Computed values

compound  space group  system  method  remark  result
CaLaYAg  P4mm, tetragonal  -  PBEsol  -  lowest zone-center optical phonon frequency (negative if imaginary) 68.09 cm^-1; 300 K lattice-scattering resistivity in the basal plane 71.41 μΩ-cm; phonon-induced electrical resistivity in the c direction at 300 K 186.1 μΩ-cm; electron-phonon interaction constant lambda 0.552; 300 K electron mean free path 2.532 nm
Ti₄NbC₄  I4/m, tetragonal  -  HSE06  without LO-TO splitting  maximum zone-center phonon frequency (no LO-TO splitting) 691 cm^-1
Ba₃Lu₄O₉  R32, rhombohedral  +1% biaxial strain parallel to (0001)  r2SCAN  -  relative change in the (0001) interplanar spacing -0.495 %
Ni2CuZn5  I4/mmm  -  PBEsol  -  bulk resistivity at room temperature 6.6 μΩ-cm
InGa₂As₃  C222₁, orthorhombic  -  PBEsol  -  lowest zone-center optical phonon frequency (negative if imaginary) 52.83 cm^-1; direction-averaged lattice contribution to the thermal conductivity at 300 K 15.32 W m⁻¹ K⁻¹; average lattice thermal conductivity of the isotopically pure crystal at 300 K 15.39 W m⁻¹ K⁻¹
AlFBrI  R3m  -  r²SCAN+D3(BJ)  -  lowest zone-center optical phonon frequency (negative if imaginary) -192.9 cm^-1
La₂FeZnO₆  R3̄, rhombohedral  pressurized to 10 GPa  r2SCAN  -  total magnetic moment per atom 0.40 μ_B/atom
Zn6Se5O  Pm  -  AM05  -  harmonic average of the effective mass of holes over crystal directions 0.197 mₑ
ordered MgS₀.₂₅Te₀.₂₅Se₀.₅  Amm2, orthorhombic  -  HSE06  -  theoretical VBM–CBM gap 2.63 eV
Ti2Pt  I4/mmm  -  r2SCAN  -  V/N 15.9 Å³/atom
Mg₄SnSe₂Te₃  R3m, rhombohedral  -  r²SCAN+rVV10  -  theoretical min. direct gap 1.491 eV
Gd₃RbTl₂S₆  C2/m, monoclinic  -  HSE06  -  theoretical VBM–CBM gap 2.42 eV
HfZrCo₂Cd  C2, monoclinic  -  rev-vdW-DF2  -  N(E) within ~0.4 eV of E_F 0.923 states/eV per atom
Ga₅NP₃As  R3m, rhombohedral  -  r2SCAN  -  V/N 18.9 Å³/atom
InGaO₃  Cmc2₁, orthorhombic  -  r²SCAN+D3(BJ)  -  unit-cell edge length a 3.259 Å; unit-cell edge length b 14.71 Å; c-axis length 5.140 Å; mass density 6.268 g/cc; average nearest-neighbor distance 1.909 Å; mean separation ⟨d⟩ between indium and its 6 closest neighbors 2.175 Å
Ge₄Sn₂S₄TeSe  Cm, monoclinic  -0.5% biaxial strain parallel to (001)  PET-MAD-S 1.6 (machine-learned potential)  doubtful: it relaxed to a cell whose proportions differ from the given one's by over 8%; without LO-TO splitting  maximum zone-center phonon frequency (no LO-TO splitting) 271 cm^-1
Ca₂Al₂S₂Se₃  P3̄m1, trigonal  -  HSE06+D3  -  lowest zone-center optical phonon frequency (negative if imaginary) 37.26 cm^-1
Ag2ZnSiSSe3  Cm  -2.4% biaxial strain in the (100) plane, other dimensions held  PBEsol  without LO-TO splitting  maximum zone-center phonon frequency (no LO-TO splitting) 486 cm^-1
Sr₂ScTaO₆  P4/mmm, tetragonal  -  PBEsol  -  Hill shear modulus 99.15 GPa; E_VRH 247.5 GPa; elastic modulus C11 281.5 GPa; elastic modulus C12 118.5 GPa; elastic modulus C13 80.16 GPa
SrPdAl₃  I4mm, tetragonal  -  PET-OMat-S (machine-learned potential)  -  formation enthalpy -0.54 eV per atom
C40 chromium disilicide  P6₂22, hexagonal  -0.5% biaxial strain parallel to (0001)  LDA  -  elastic strain energy 0.878 meV atom⁻¹; average in-plane normal stress (+ tensile, − compressive) -2.421 GPa
ordered TiSi₀.₅Ge₀.₅  P2/m, monoclinic  -  vdW-DF2  -  formation enthalpy -0.24 eV per atom
NbV3CN3  P3m1  -  r²SCAN+D3(BJ)-ATM  -  V/N 9.2 Å³/atom
SiS (silicon monosulfide)  Cmc2₁, orthorhombic  +3% biaxial strain parallel to (010)  rVV10  -  maximum distance from S to its first-shell neighbors 2.201 Å; relative change in the (010) interplanar spacing -3.175 %